{"formula": "amorphous HfO2 with 6.7 OH per nm²", "case": "methoxo(methyl)bis(methylcyclopentadienyl)hafnium adsorbed on a full inhibitor layer of bis(dimethylamino)dimethylsilane (bound by SiMe2(NMe2)2 + H* → SiC4H12N* + C2H7N; 1.7 per nm²), less one molecule per cell,, 1.19 nm² cell", "xc": "transition-state theory on r2SCAN+rVV10", "remark": "not checked against measurements; one patch of a glass that a learned potential made; with estimated vibrations", "Arrhenius activation energy Ea,des for desorption of the intact molecule, T = 250 °C [eV]": 1.28, "log10 of the pre-exponential for desorption of the adsorbed molecule without reaction, in s⁻¹, at 250 °C": 18.8, "decadic logarithm of the molecular desorption rate constant in s⁻¹ at 150 °C": 3.4, "decadic logarithm of the molecular desorption rate constant in s⁻¹ at 250 °C": 6.4, "decadic logarithm of the molecular desorption rate constant in s⁻¹ at 350 °C": 8.3}